Calculated properties

crystal & space group & case & theory & remark & result & experiment \\
\hline
unsupported (010) nanosheet comprising 6 cationic layers of orthorhombic Pca21-ZrO$_2$ & - & polar axis: c, surface substitution: one O by 2 F, substitutions per face: 1, cell area: 27 Å² & one-shot HSE06 on r²SCAN+rVV10 orbitals and geometries & not checked against measurements & surface energy (mean of both faces, relative to the crystal and free HF and H2O at 0 K) 0.30 J/m²; energy relative to the bulk monoclinic (P21/c) phase and free HF and H2O at 0 K 145.6 meV per cation; energy of the crystal that it was cut from relative to the bulk monoclinic (P21/c) phase 62.4 meV per cation; energy change from the bare film (per O replaced by 2 F, taking up HF and giving off H2O, negative if favorable) -2.426 eV; change in ionisation energy from the bare film (from the bulk band edge, mean of both faces) 1.21 eV & - \\
substrate-free HfO$_2$ film 2 cation layers thick, cut parallel to the (110) plane of the non-polar Pbcn crystal & - & 4.9 x 5.7 x 5.2 Å reference cell for hkl, uncovered surfaces & r²SCAN+rVV10 & not checked against measurements & surface energy (mean of both faces) 1.73 J/m²; energy relative to the bulk monoclinic (P21/c) phase 1175.5 meV per cation; energy of the crystal that it was cut from relative to the bulk monoclinic (P21/c) phase 120.4 meV per cation; magnitude of the difference between its faces' vacuum levels 0.00 eV & - \\
a free-standing (001) film of 6 cation layers cut from monoclinic (P21/c) Hf0.5Zr0.5O2 & - & Hf and Zr in alternate planes, with 1 × (O replaced by NH) on each face per 27 Å² cell & r²SCAN on r²SCAN+rVV10 geometries & not checked against measurements & surface energy (mean of both faces, relative to the crystal and free NH3 and H2O at 0 K) 2.34 J/m²; energy relative to the bulk monoclinic (P21/c) phase and free NH3 and H2O at 0 K 648.5 meV per cation; energy of the crystal that it was cut from relative to the bulk monoclinic (P21/c) phase 0.3 meV per cation; energy change from the bare film (per O replaced by NH, taking up NH3 and giving off H2O, negative if favorable) 1.117 eV & - \\
a free-standing (01-12) film of 8 cation layers cut from α (corundum, R-3c) Ga2O3 & - & indexed on a 5.0 × 5.0 × 13.4 Å cell, with 1 H2O taken up on each face per 27 Å² cell & PBEsol on r²SCAN+rVV10 geometries & the same calculation in r2SCAN+rVV10 missed its lab check & surface energy (mean of both faces, relative to the crystal and free H2O at 0 K) 0.57 J/m²; energy change from the bare film (per H2O taken up, negative if favorable) -1.367 eV & - \\
a free-standing (110) film of 4 cation layers cut from rutile (P42/mnm) TiO2 & - & 2×1 cell, with 2 × (O replaced by NH) on each face per 38 Å² cell & r²SCAN+rVV10 & not checked against measurements & surface energy (mean of both faces, relative to the crystal and free NH3 and H2O at 0 K) 1.70 J/m²; energy change from the bare film (per O replaced by NH, taking up NH3 and giving off H2O, negative if favorable) 1.033 eV & - \\
Co (cobalt) & P6$_3$/mmc, #194 & (11$\bar{2}$4) surface, vicinal to (0001), no surface reconstruction & DFT (PBEsol) & not checked against measurements & surface energy 3.09 J/m² & Co (Fm-3m): mean surface energy 1.95 J/m² (solid-vapour, near melting point) \\